Formula  Space group  System  Method  Remark  Result
GaAs  -  defect pair of a missing gallium atom and hydrogen in an interstitial position (V_Ga–H_i), M_tot = 2 μ_B at q = 0, M_tot = 1 μ_B at q = -1  HSE06 hybrid DFT  the spin is unsure  charge-state transition level (0/1-) referenced to the VBM 0.16 eV; charge-state transition level (0/1-) under the CBM 1.20 eV
Y3Al5O12 garnet  -  palladium in an interstitial position (Pd_i)  HSE06 hybrid DFT  a lower state may be missing; less sure for a partly filled d or f shell; the host's gap may be too narrow; this method missed its lab check  charge-state transition level (3+/2+) referenced to the VBM 0.74 eV; charge-state transition level (3+/2+) under the CBM 5.54 eV; charge-state transition level (2+/1+) referenced to the VBM 2.60 eV; charge-state transition level (2+/1+) under the CBM 3.68 eV; charge-state transition level (1+/0) referenced to the VBM 3.37 eV; charge-state transition level (1+/0) under the CBM 2.92 eV
additional nickel atom in the amorphous GeSe matrix  -  mean over the most stable site of each cell  DD-PBE0 on r2SCAN geometries  not checked against measurements; a learned potential made the glass; an electronic state is unsure; charge or spin leaves the guest in some cells; inside a band  charge-state transition level (3+/2+) referenced to the VBM -0.10 eV
galena (PbS)  Fm-3m  interstitial Mg  DD-RSH-CAM + a hydrogenic model with r2SCAN's band mass  a lower state may be missing; spin-orbit coupling matters here, and is left out; this method missed its lab check  charge-state transition level (2+/1+) referenced to the VBM 0.59 eV; charge-state transition level (2+/1+) under the CBM 0.00 eV; charge-state transition level (1+/0) referenced to the VBM 0.59 eV; charge-state transition level (1+/0) under the CBM 0.00 eV